First-principles data

r2SCAN meta-GGA gives tetragonal Cu2MgSiS4 (space group I-42m) an elastic modulus c11 of 113 GPa, an elastic modulus c12 of 72.1 GPa, an elastic modulus c13 of 66.0 GPa, an elastic modulus c33 of 101 GPa, an elastic modulus c44 of 44.2 GPa and an elastic modulus c66 of 43.4 GPa.
r2SCAN meta-GGA predicts that MgRh3Al2 (space group P-3m1) has an elastic modulus c11 of 331 GPa, an elastic modulus c12 of 113 GPa, an elastic modulus c13 of 112 GPa, an elastic modulus c33 of 329 GPa, an elastic modulus c44 of 108 GPa and an elastic modulus c14 of -0.2 GPa.
r2SCAN meta-GGA gives cubic ThRh3 (space group Pm-3m) an elastic modulus c11 of 274 GPa, an elastic modulus c12 of 138 GPa and an elastic modulus c44 of 86.6 GPa.
r2SCAN+rVV10 predicts that orthorhombic CsCuS4 (space group P212121) has an elastic modulus c44 of 5.7 GPa, an elastic modulus c55 of 11.2 GPa and an elastic modulus c66 of 11.7 GPa.
r2SCAN meta-GGA gives cubic PbHfO3 (space group Pm-3m) an elastic modulus c11 of 348 GPa, an elastic modulus c12 of 94.3 GPa and an elastic modulus c44 of 76.6 GPa.
r2SCAN meta-GGA gives monoclinic La4AgO7 (space group C2/m) an elastic modulus c44 of 34.1 GPa, an elastic modulus c55 of 51.5 GPa, an elastic modulus c66 of 82.5 GPa, an elastic modulus c15 of -11.0 GPa, an elastic modulus c25 of -12.8 GPa and an elastic modulus c35 of 21.1 GPa.
r2SCAN meta-GGA predicts that monoclinic KCu2H3S2O10 (space group C2/m) has an elastic modulus c46 of 2.4 GPa.
r2SCAN meta-GGA predicts that Ca2PN3 (space group Cmce) has an elastic modulus c44 of 58.7 GPa, an elastic modulus c55 of 90.6 GPa and an elastic modulus c66 of 42.2 GPa.
r2SCAN meta-GGA gives yavapaiite-type BaTi(PO4)2 an elastic modulus c46 of -9.3 GPa.
r2SCAN meta-GGA gives orthorhombic YPdGa2 (space group Cmcm) an elastic modulus c11 of 187 GPa, an elastic modulus c12 of 68.3 GPa, an elastic modulus c13 of 94.1 GPa, an elastic modulus c22 of 183 GPa, an elastic modulus c23 of 59.1 GPa and an elastic modulus c33 of 155 GPa.
r2SCAN meta-GGA gives monoclinic V2CoIrSi2 (space group Pm) an elastic modulus c11 of 351 GPa, an elastic modulus c12 of 148 GPa, an elastic modulus c13 of 137 GPa, an elastic modulus c22 of 341 GPa, an elastic modulus c23 of 135 GPa and an elastic modulus c33 of 368 GPa.
r2SCAN meta-GGA predicts that orthorhombic HfZrCoNi (space group Amm2) has an elastic modulus c44 of 9.5 GPa, an elastic modulus c55 of 67.5 GPa and an elastic modulus c66 of 75.1 GPa.